DFT results

PBEsol predicts that the W_Ti defect in monoclinic Hf2 N4 Ti1 Zr1 (#10) (site fraction 1/4) has a density of electronic states g(E) within roughly 0.4 eV on either side of the Fermi level of 0.351 states/eV per atom.
PBEsol predicts that a (11-20) slab of rhombohedral Co2 Rh1 Ru2 (#160) (film thickness 7.8 Å) has an average distance from each atom to its closest neighbor of 2.447 Å, a film thickness measured between the outermost atomic centers of 6.488 Å and a closest atom–atom distance of 2.379 Å.